At the r2SCAN with HSE06 band edges level, Pd replacing Hf in ordered Hf₀.₅Zr₀.₅O₂ (space group Cmmm) (remark: less sure for a partly filled d or f shell; a charge may not be stable; the host's gap may be too narrow) shows an E(0/1-) - E_VBM of 2.37 eV, an E_CBM - E(0/1-) of 2.93 eV, an E(1-/2-) - E_VBM of 2.57 eV and an E_CBM - E(1-/2-) of 2.73 eV.

According to r2SCAN+rVV10//rev-vdW-DF2, the reaction SiH3Cl* → SiH3* + Cl* on Co/Si-terminated CoSi(100) precovered with 8.5 Cl per nm² (1.17 nm² cell) (remark: the same calculation in rev-vdW-DF2 missed its lab check on clean surfaces' barriers; the saddle has no imaginary mode on a rigid slab; the layer rearranges into a higher form than its reference, and a lower one may exist; the slab's lower magnetic state isn't used; it binds differently on the clean surface) has a change in apparent activation energy relative to the clean surface, both measured from the gas phase of 4.45 eV.

According to r2SCAN-D4/SMD//B3LYP-D4, the aqueous cleavage of the Ge-Ge bond of Ge(GeH₃)₃-GeH₃ (a cluster model of germanium) by acid hydrolysis with H₃O⁺ (3 additional explicit water molecules, 1 M etchant, direct pathway without adduct formation) (remark: this method missed its lab check; ωB97M-V's barriers for Ge and SiGe are far above those from measured etch rates) has a maximum Gibbs energy rise from the reactants or any minimum to a later transition state at 25 °C of 183.9 kJ mol⁻¹ and a log10(k_Eyring/s⁻¹) per bond at 25 °C with 1 mol/L etchant of -19.4.

According to HSE06, Mn replacing Sn in rutile tin(IV) oxide (total spin moment of 4 μB in the +1 charge state and 3 μB in the 0 charge state) (remark: such energies were too low in their lab check) has a classical (Franck-Condon) emission energy for radiative electron capture at charge +1 of 1.44 eV and a vertical absorption energy for exciting a valence band electron to the defect at charge +1 of 1.42 eV.

According to r2SCAN, an In atom (bonded to 5 O at 2.10 to 2.21 Å) (the lower in coupling of 2 such) in a-In–Ga–Zn–O with cation ratio In:Ga:Zn = 10:1:1 (defect-free quenched configuration #7) (remark: such values missed their lab check, which had only other elements; a learned potential made the glass; the sign means little, as η is near 1) has a nuclear quadrupole interaction constant C_Q(¹¹⁵In) of -151 MHz and a quadrupolar asymmetry of 0.94.

According to DLPNO-CCSD(T)/CBS//B3LYP-D4 plus ωB97M-V/SMD solvation, the aqueous cleavage of the Si-O bond of Si(OH)2-O in the ring Si(OH)2O(SiH2O) (a cluster model of strained SiO2) by two HF (3 further explicit waters, etchant at 1 mol/L, its parts already together, associative path) (remark: this method missed its lab check) has a maximum Gibbs energy rise from the reactants or any minimum to a later transition state at 25 °C of 42.0 kJ mol⁻¹ and a log10(k_Eyring/s⁻¹) per bond at 25 °C with 1 mol/L pre-associated etchant of 5.4.

At the PBEsol level, the band of the bend of GeH bonded to two Ge (the lower in wavenumber of 2 such; one mode per cell) at the reacting site after the step GeH3* → GeH* + H2(g) (at the two atoms of one dimer (Ge-GeH3 and Ge-H)) on H/Ge(001)-(2×1) (fully covered apart from the reacting sites) (A_cell = 2.6 nm²) (remark: not checked against measurements; the product may have lower forms) shows a per-cell infrared absorption intensity for light polarized normal to the surface of 0.2 km/mol.

According to LAK on r2SCAN geometries, an In atom (bonded to 5 O and 1 H; to 5 O without the defect; 1.88 Å from the defect) at an O vacancy with one H 2.3 Å away (charge -1; as H on metal; the missing O was bonded to 1 Ga and 3 Zn; the metals nearest to the vacant site are Ga at 1.5 Å, Zn at 1.7 Å, Zn at 1.7 Å, Zn at 2.6 Å and In at 3.4 Å) in a-In–Ga–Zn–O with cation ratio In:Ga:Zn = 1:3:6 (remark: such values missed their lab check, which had only other elements; a learned potential made the glass; metals trap two of the electrons, and in HSE06 such forms are almost never as stable as charge +1) has a nuclear quadrupole interaction constant C_Q(¹¹⁵In) of -104 MHz.

At the transition-state theory on rev-vdW-DF2//r2SCAN+rVV10 level, the reaction O-Zr(C5H5)(NMe2)2* + H2O → O-Zr(C5H5)(NMe2)(OH)* + HNMe2 (co-reactant's ligand exchange; following O-H* + ZrCp(NMe2)3 → O-Zr(C5H5)(NMe2)2* + HNMe2; the grafted Zr is bonded to two O of the surface) on hydroxylated m-HfO₂(-111), OH_t = 2.3 nm⁻² and OH_br = 2.3 nm⁻² (t = terminal, br = bridging) (lateral cell area of 1.31 nm²) (remark: r2SCAN+rVV10 missed its lab check on barriers; a higher saddle may lie on the way; the barrier may be largely the molecule's release from another site) shows a log10 of the rate in s⁻¹ per unoccupied site for gas-phase reactant at 1 Torr crossing the barrier at 300 °C of -5.8, a log10 of the rate in s⁻¹ per unoccupied site for gas-phase reactant at 1 Torr crossing the barrier at 400 °C of -4.7, a common logarithm of the rate constant in s⁻¹ for the adsorbed reactant to cross the barrier at 100 °C of -13.1, a common logarithm of the rate constant in s⁻¹ for the adsorbed reactant to cross the barrier at 200 °C of -7.7, a common logarithm of the rate constant in s⁻¹ for the adsorbed reactant to cross the barrier at 300 °C of -4.1 and a common logarithm of the rate constant in s⁻¹ for the adsorbed reactant to cross the barrier at 400 °C of -1.6.

At the r2SCAN+rVV10 level, P21/c Hf₀.₂₅Zr₀.₇₅O₂ with 6.25% of the cations replaced by Gd, charge-balanced by O vacancies at 1.56% site concentration (stress-free, Zr₂₃Hf₇Gd₂O₆₃ SQS supercell, one configuration) shows an ECN(Gd) of 6.8, a mean bond distance of Gd to its bonded neighbours of 2.296 Å, an ECN(Zr) of 6.6, a mean bond distance of Zr to its bonded neighbours of 2.138 Å, an ECN(Hf) of 6.6 and a mean bond distance of Hf to its bonded neighbours of 2.125 Å.

At the PBEsol on r2SCAN+rVV10 geometries level, ferroelectric orthorhombic (Pca2_1) Hf₀.₅Zr₀.₅O₂(001) sandwiched between short-circuited Si-terminated CoSi₂(001) electrodes (8 cation planes thick, ordered alloy, fluorite-type CoSi2 strained to fit the film, abrupt single-domain model, polarization counted from cubic fluorite, with 1/2 N added for each outermost cation at its top interface, polarized away from the top interface) (remark: the same calculation in HSE06 missed its lab check; the electrode is strained by up to 5.1%) shows an n-type SBH (polarization away from the interface) of 1.01 eV, an electron barrier Φe at the interface with positive bound polarization charge of 1.29 eV, a depth of the valence-band maximum below the electrode Fermi level (P away from the interface) of 2.99 eV and a depth of the valence-band maximum below the electrode Fermi level (P toward the interface) of 2.72 eV.

According to PBEsol, the band of the C-C stretch of CH bonded to two C and Hf (mixed with the bend of CH bonded to two C and Hf; C-C stretch of CH3 bonded to C; the 3rd highest in wavenumber of 3 such; one mode per cell) at the reacting site after the step Si-H* + Hf(MeCp)2Me(OMe) → Si-Hf(MeCp)2(OMe)* + CH4 on H-passivated Si(100)-2×1 surface made up of H–Si–Si–H dimers (A_cell = 1.2 nm²) (remark: not checked against measurements; the product may have lower forms; rough, from few k-points) has an in-plane infrared intensity Ix + Iy per cell of 0.7 km/mol.

At the LDA on r2SCAN+rVV10 geometries level, a freestanding (-111)-oriented monoclinic Hf₀.₅Zr₀.₅O₂ (P21/c) thin film with a thickness of 6 cation layers (Hf and Zr in alternate planes, 2×1 cell, bare, doped with 2 La for Hf and 1 O vacancy per 88 Å² cell, dopants in the outermost cation layer) (remark: not checked against measurements) shows an E_sol (from h-La₂O₃, releasing m-HfO₂) of -0.837 eV per La and a dopant-induced shift in the vacuum-level step ΔE_vac (dopant side minus far side) of -0.80 eV.

According to optB86b-vdW on r2SCAN geometries, Zn replacing Si in trinickel silicide (Ni₃Si) (space group Pm-3m) (rich limits from the elemental reference phases or the onset of spontaneous vacancy formation, neglecting secondary compound phases) (remark: not checked against measurements) has a Zn impurity formation energy in the Ni-rich limit, referenced to bulk Zn of -0.52 eV and a Zn impurity formation energy in the Si-rich limit, referenced to bulk Zn of 1.29 eV.

According to TASK on r2SCAN+rVV10 geometries, a Pca2_1 Hf₀.₅Zr₀.₅O₂(111) ferroelectric capacitor with Ir(111) electrodes under short-circuit boundary conditions (6 cation planes thick, ordered alloy, fcc Ir strained to fit the film, abrupt single-domain model, polarization counted from cubic fluorite, with 1 O removed for each outermost cation at its top interface, polarized toward the top interface) (remark: the same calculation in HSE06 missed its lab check) has an n-type SBH (polarization away from the interface) of 2.38 eV, an electron barrier Φe at the interface with positive bound polarization charge of 1.57 eV, a depth of the valence-band maximum below the electrode Fermi level (P away from the interface) of 2.90 eV and a depth of the valence-band maximum below the electrode Fermi level (P toward the interface) of 3.71 eV.

At the HSE06 level, a Si vacancy close to the Si(001)/SiO₂ interface in model no. 3 (Si side of interface 1, 4.9 Å in, site bound to 4 Si) (remark: one site in one model) shows a total spin magnetic moment (q = -2) of 0.00 μB and a d_min(Si–Si) across the vacancy, q = -2 of 2.46 Å.

At the HSE06 on r2SCAN+rVV10 geometries level, the antipolar Pbca phase of Hf₀.₅Zr₀.₅O₂ with Ca substituted on 6.25% of the cation sites and 3.12% of the O sites vacant for charge compensation (on a (001) polar-phase template at -2% epitaxial strain, in its own energetically favored orientation, one Hf₁₅Zr₁₅Ca₂O₆₂ quasirandom configuration) (remark: not checked against measurements) shows a HOMO offset relative to the polar Pca2_1 film, with levels aligned at the anions of -0.14 eV and a conduction-band offset relative to the polar Pca21 film (anion-aligned) of 0.03 eV.

According to r2SCAN, a substitutional S dopant paired with a H interstitial defect in carbon (C) (space group Fd-3m) (charge +1, C3v symmetry, local vibrational mode: the 2nd highest of 2, a bend or wag of H across its bond to S, 2-fold degenerate) has a proportion of the vibrational mode's kinetic energy localised on the hydrogen of the defect of 0.95.

At the LAK on r2SCAN geometries level, an O atom (bonded to 1 In, 1 Ga and 2 Zn; 3.20 Å from the defect) at an O vacancy (charge 0; the missing O was bonded to 2 In and 2 Zn; nearest metals Zn at 1.6 Å, In at 1.9 Å, In at 2.4 Å, Zn at 2.6 Å and Ga at 3.3 Å) in a-In–Ga–Zn–O with cation ratio In:Ga:Zn = 1:1:2 (remark: such values missed their lab check; a learned potential made the glass) shows a ¹⁷O C_Q of 3.62 MHz.

According to r2SCAN, an extra Y atom in PSG with P:Si = 1:8 (charge state q = 0, lowest-energy site per supercell, averaged over supercells) (remark: this method missed its lab check; the glass is a bond-switching model) has a nearest-neighbour distance from Y of 2.08 Å.

At the RPBE level, carbon diffusing through bulk copper (remark: the same calculation in r2SCAN missed its lab check) shows an energy penalty for substitutional occupancy by C relative to its most stable state there of 0.93 eV and an E(C_i) − E(most stable C state there) of 0.00 eV.

At the ωB97M-V//ωB97X-D3(BJ) level, the gas-phase dissociative ionization e⁻ + Fe(dmbd)(CO)3 → Fe(dmbd)(CO)2 + CO⁺ + 2 e⁻ (dmbd: 2,3-dimethylbutadiene) (remark: not checked against measurements; the double hybrid and the other functionals disagree; a ground state's spin is unsure) shows a thermochemical threshold at 0 K of 15.81 eV.

According to r2SCAN, a free-standing 0.46 nm diameter [110] nanowire of Nb3Al (space group Pm-3n) (7 atoms per repeat, as Al2Nb5) (remark: not checked against measurements; magnetic here, unlike the bulk, perhaps spuriously) has an energy per atom relative to the bulk crystal at 0 K (excess atoms referenced to Al metal) of 2.262 eV/atom and an excess energy normalised by nominal surface area (T = 0 K, extra atoms referred to aluminum metal) of 2.38 J/m^2.

At the HSE06 level, Ge on Ga's site with added H near the interface of Al2O3 on cation-terminated In0.5Ga0.5As(001) (3.6 Å beneath interface 1 in In₀.₅Ga₀.₅As, upper cation-terminated (001) In₀.₅Ga₀.₅As–Al₂O₃ interface) (remark: one site in one model; shallow levels aren't counted; the passivant doesn't stay bonded at the defect; includes a wider rearrangement of the stack) shows a sole stable charge state within the In₀.₅Ga₀.₅As band gap of 2 e.